Calculated properties

compound  symmetry  case  method  remark  result
W2TiVO8  Imm2  -  r2SCAN+D3(BJ)  -  electronic DOS in a window of about ±0.4 eV centered on the Fermi energy 0.474 states/eV per atom
dinickel germanide  P63/mmc, #194  chromium at the germanium position, 8.33% Cr  HSEsol  doubtful: the cells may be in different spin or electronic states, so their differences needn't come from the stated change  electronic DOS in a window of about ±0.4 eV centered on the Fermi energy 0.374 states/eV per atom; net spin magnetic moment per cell 6.608 μB
KReClF5  I4mm, #107  -  SevenNet-0 (machine-learned potential)  -  ΔEf -2.17 eV/atom
Ta4Pt5  I4/mmm, #139  -  vdW-DF-cx  -  calculated electronic band gap 0.00 eV
In3P2As  Cc, #9  -  MACE-MPA-0 (machine-learned potential)  -  incompressibility 64 GPa
NbV5W4  P4/mmm  (110) surface, 6.5 Å film  GGA-PBEsol  -  electron work function 4.86 eV
BaPtTeO6(11-20) slab  P312, #149  10.5 Å film  GGA-PBEsol  doubtful: the cells may differ in a second way, such as a distortion that only some of them made, so their differences needn't come from the stated change  surface energy per unit area 1.31 J m-2
MgMnAu14  P4/mmm, #123  neutral hydrogen in an interstitial position, 32-atom cell, from the pure elements  PET-OMat-S (machine-learned potential)  -  ΔEf 0.86 eV
Sc4Ir2Rh  R-3m, #166  -  r2SCAN+rVV10  -  electronic DOS in a window of about ±0.2 eV centered on the Fermi energy 0.555 states/eV per atom
ZrNiSi  Pnma, #62  neutral native nickel interstitial, 24-atom cell, from the pure elements  AM05  doubtful: it includes the strain energy of another functional's geometry  ΔEf 1.96 eV
SnSi  Cm, #8  -  GGA-PBEsol  -  cell volume per atom 26.6 A^3/atom
Al3As2Sb  Pmn21  Sn substituting for Al (next to 4 As), 1 in 12  HSE  -  calculated largest spacing between adjacent energy levels near the Fermi level 0.801 eV; calculated energy separation between the highest filled and lowest empty states 0.000 eV